P-4m2 AlInP2(100) [zincblende (110)] on F-43m BeSe(100); r²SCAN+rVV10 with HSE06 band edges; valence offset (film less substrate): 0.952 eV; conduction offset (film less substrate): -0.197 eV